We ran r²SCAN molecular dynamics on the recoil ejection of HfF3 from the surface of rearranged form of bare monoclinic HfO2(001), then modified (O replaced by 2 F: 2.8 per nm²) (kick along the outward normal to the group HfF3 as a whole with ligands that it shared with its neighbours, which has 4 Hf-O and 3 F-Hf bonds to the surface and whose Hf lies 1.60 Å below the highest atom, 1.06 nm² cell at 0 K, one trajectory after a recoil of 30.52 eV) and found that its surface-normal KE of HfF3 at 10.26 fs is 27.89 eV, its surface-normal KE of HfF3 at 21.46 fs is 23.43 eV, its surface-normal KE of HfF3 at 33.05 fs is 20.02 eV, its surface-normal KE of HfF3 at 47.65 fs is 17.07 eV, its surface-normal KE of HfF3 at 61.62 fs is 14.53 eV and its surface-normal KE of HfF3 at 76.5 fs is 12.10 eV.